Simulation summary

Crystal	Space group	Functional	Formation energy [eV/atom]	lab value
CdBeTe2	I-42d	r2SCAN+rVV10	-0.5	-
rhombohedral TlScTe2	No. 166	r2SCAN+rVV10	-1.1	-
monoclinic KSmPdO3	No. 12	DFT (r2SCAN)	-2.2	-
Sr2Pb2EuCu3O8	P4/mmm	DFT (r2SCAN)	-1.8	-
tetragonal KRh2As2	No. 139	DFT (r2SCAN)	-0.7	-
ScSbSe3	R3m	r2SCAN+rVV10	-1.1	-
tetragonal La4310	-	r2SCAN+U	-2.7	-
orthorhombic ZnVO3	No. 63	r2SCAN+U	-2.2	-
orthorhombic ZnSeO3 (zinc selenite)	No. 61	DFT (r2SCAN)	-1.2	ZnSeO3 (phase not stated): formation enthalpy = -155.9 kcal/mol (298 K)
tetragonal La2BiO2	No. 139	DFT (r2SCAN)	-2.9	-
cubic CaPbF6 (calcium hexafluoroplumbate)	No. 225	DFT (r2SCAN)	-2.9	-
monoclinic MnRe2O8 (manganese(II) perrhenate)	No. 12	r2SCAN+U+rVV10	-1.9	-
BaGeB2Se6	P1	DFT (r2SCAN)	-0.7	-
rhombohedral ordered MgTe0.5Se0.5	No. 160	r2SCAN+rVV10	-1.2	-
rhombohedral NdAlH6	No. 166	DFT (r2SCAN)	-0.4	-
In5As3Se3	Pmm2	r2SCAN+rVV10	-0.5	-
orthorhombic LaY3V4O16	No. 21	DFT (r2SCAN)	-3.3	-
trigonal CaAl2Ge2O8	No. 147	DFT (r2SCAN)	-2.7	-
cubic NbFeRuAl	No. 216	DFT (r2SCAN)	-0.5	-
orthorhombic MgAlCrS4	No. 74	DFT (r2SCAN)	-1.3	-
TlEr2Cu3S5	Cmcm	DFT (r2SCAN)	-1.3	-
orthorhombic BaCaMgAs2	No. 36	r2SCAN+rVV10	-1.3	-
monoclinic BiCu2F6	No. 12	DFT (r2SCAN)	-2.0	-
Sc7V9O24	P1	r2SCAN+U	-3.1	-